[HSE06 (relaxed in HSE06)] substitutional chlorine impurity (Cl_O) in amorphous InGaZnO4 prepared by melt quenching at 3 K/ps, O site, d(Ga–O) = 1.89, 1.89, 1.92 Å in the defect-free cell (remark: a learned potential made the glass; not checked against measurements; one site in one model; includes a lasting rearrangement of the glass): (+/-) CTL below the CBM = -0.76 eV